| Formula | Case | Theory | Remark | Result |
|---|---|---|---|---|
| pristine Mo(110) | reaction OctPO3H2 → C8H18O3P* + H* (by O-H scission; OctPO3H2 = octylphosphonic acid), 1.54 nm² periodic slab model | RPBE//r2SCAN+rVV10 | not checked against measurements | energy change from isolated reactants to adsorbed products, surface annealed -1.65 eV |
| the reaction CO* → C* + O* on Ru(10-15) | - | optB88-vdW//rev-vdW-DF2 | not checked against measurements | reaction energy for separately adsorbed reactants and products -0.28 eV |